DFT results

formula & space group & case & functional & remark & formation energy relative to that of off-center N on Al's site [eV] \\
\hline
Al1 Os1 & #221 & rearranged defect that replaces one Al with N & r²SCAN & not checked against measurements; may not be converged with the cell's size; may depend on the cell's size; probably only metastable against splitting into two defects & -0.11 \\